Calculated properties

crystal, symmetry, system, theory, remark, average carrier speed at the Fermi level [×10⁵ m/s]
RhGa3, "P4_2/mnm, no. 136", r²SCAN geometry, LAK, -, 4.15
Rh2Sb, "Pnma, no. 62", "after r2SCAN structural relaxation, unit cell with b < a < c", r2SCAN + spin-orbit coupling, -, 2.46
Pd2Ga, "Pnma, no. 62", "after r2SCAN structural relaxation, unit cell with b < a < c", PBEsol, -, 5.69
CrB-type YGe, -, "r²SCAN geometry, c < a < b setting", LAK, -, 5.80
LaPd5, "P6/mmm, no. 191", r²SCAN geometry, HSE06, -, 5.12
Zr5AlPb3, "P6_3/mcm, no. 193", r²SCAN geometry, r2SCAN + spin-orbit coupling, -, 3.11
BaPdSi3, "I4mm, no. 107", r²SCAN geometry, HSE06, -, 8.78
LuNi2Ge2, "I4/mmm, no. 139", r²SCAN geometry, r2SCAN + spin-orbit coupling, -, 5.46
FeAl6, Cmcm, "r2SCAN structure, axes b < a < c", PBEsol, -, 4.68
cubic Laves phase HfW2, -, r²SCAN geometry, r2SCAN + spin-orbit coupling, -, 6.73
Lu3TlC, "Pm-3m, no. 221", r²SCAN geometry, HSE06, "its Fermi surface is small, so slight doping could change this greatly", 4.72
LaAu2Si2, "I4/mmm, no. 139", r²SCAN geometry, LAK, -, 8.63